LAK on r2SCAN geometries gives an In atom (bonded to 5 O at 2.04 to 2.31 Å) in amorphous In-Ga oxide (In:Ga = 2:1) (defect-free, quenched sample 3) (remark: such values missed their lab check, which had only other elements; a learned potential made the glass) a quadrupole coupling C_Q of ¹¹⁵In of 176 MHz.